Computed values

compound & case & theory & remark & infrared intensity (per cell, field normal to the surface) [km/mol] \\
\hline
Si(001)-(2×1):H surface (termination intact outside the sites involved) & band of the umbrella of GeH3 bonded to Si (2 modes per cell) at the reacting site after the step Ge2H6(g) → GeH3* + GeH3* (at the two atoms of one dimer (bare Si and bare Si)), 2.4 nm² surface cell & rev-vdW-DF2 & not checked against measurements; the product may have lower forms & 150 \\
α-cristobalite SiO2(101) with 4.9 single silanols per nm² & band of the antisymmetric deformation of CH3 bonded to Si (4 modes per cell) at the reacting site after the step O-H* + SiMe3Cl → O-SiMe2Cl* + CH4, 1.6 nm² cell & GGA-PBEsol & not checked against measurements; the product may have lower forms & 10 \\